DFT results

formula & symmetry & case & method & remark & γ_surf [J/m²] \\
\hline
silver chloride (Ag3Cl4) & R-3m, no. 166 & (0001)-oriented surface & r²SCAN+rVV10 & - & 0.13 \\
Zr3C2Sb2 & R-3m, no. 166 & (0001)-oriented surface & r2SCAN & - & 0.05 \\
Zn7GeF16 & Pm, no. 6 & (101)-oriented surface & r²SCAN+rVV10 & - & 0.64 \\
SrSc2O4 & Pnma & (410) surface & r2SCAN & - & 1.39 \\
In7AlS8 & Pm & (100) surface & r²SCAN+rVV10 & perhaps lowered by a distortion & 0.59 \\
α-SnO & P4/nmm & (001) surface & r2SCAN & - & 0.11 \\
PbGaTlHf4N2 & P3m1, no. 156 & (10-11)-oriented surface & r2SCAN & - & 1.22 \\
SiBrCl & Cmcm & (120) surface & r²SCAN+rVV10 & - & 0.04 \\
TiTa6MoP8 & Cmm2 & (110) surface & PBEsol & - & 2.53 \\
sodium calcium thorium fluoride (Na3Ca2Th3F18) & I-43m, no. 217 & (211)-oriented surface & r²SCAN+rVV10 & perhaps lowered by a distortion & 0.67 \\
delafossite AlCuO2 & R-3m, no. 166 & (01-12)-oriented surface & r²SCAN+U & - & 1.09 \\
L12 Mn3Ge & - & (110)-oriented surface & r2SCAN & - & 1.61 \\
Ti2Fe2TeSe & P-4m2, no. 115 & (101)-oriented surface, non-spin-polarized & r²SCAN+rVV10 & may be polar & 1.80 \\
Lu2AgZn & Fm-3m & (111) surface & r2SCAN & - & 1.37 \\
iron manganese silicide (Fe2MnSi) & P42/mmc, no. 131 & (201)-oriented surface & r2SCAN & - & 1.84 \\
Co5Zr2GeB2 & P4/mbm, no. 127 & (110)-oriented surface & r2SCAN & - & 2.14 \\
Al2Be7C2N4 & R-3c, no. 167 & (0001)-oriented surface & r2SCAN & may be polar & 1.61 \\
AlCsAs2Se5 & P1, no. 1 & (011)-oriented surface & r2SCAN & - & 0.28 \\
Ta8Nb4N11 & R-3m & (01-15) surface & r2SCAN & - & 3.08 \\
MnCuCs2Se2S2 & Fdd2, no. 43 & (120)-oriented surface & r2SCAN & - & 0.20 \\
ordered ScAs0.5P0.5 & I41/amd, no. 141 & (100)-oriented surface & r2SCAN & - & 0.78 \\
thorium copper germanide (ThCu2Ge2) & I4/mmm, no. 139 & (103)-oriented surface & r2SCAN & - & 0.91 \\
barium hafnium vanadium oxide (BaHfV2O8) & C2/m, no. 12 & (11-2)-oriented surface & r2SCAN & - & 0.59 \\
zirconium telluride (Zr19Te20) & P63/mmc, no. 194 & (0001)-oriented surface & r2SCAN & - & 0.07 \\
K2SiO3 & Cmce, no. 64 & (001)-oriented surface & r2SCAN & - & 0.33 \\
nickel aluminum germanide (Ni2Al5Ge) & P21/m, no. 11 & (100)-oriented surface, non-spin-polarized & r2SCAN & - & 1.10 \\
CoEr2SbI2 & P3m1, no. 156 & (11-20)-oriented surface, non-spin-polarized & r²SCAN+rVV10 & - & 0.89 \\
Ti2HfSbN2 & P63/mmc, no. 194 & (0001)-oriented surface & PBEsol & - & 1.07 \\
WTa4GeB2 & I4/mcm, no. 140 & (103)-oriented surface & r2SCAN & - & 3.19 \\
copper nickel silicide (Cu2NiSi) & P4/nmm, no. 129 & (001)-oriented surface, non-spin-polarized & r2SCAN & - & 1.49 \\
LaNi3 & R-3m & (01-15) surface & r²SCAN+rVV10 & - & 1.54 \\
ordered SrGe0.5Si0.5 & Amm2, no. 38 & (001)-oriented surface & r²SCAN+rVV10 & - & 0.54 \\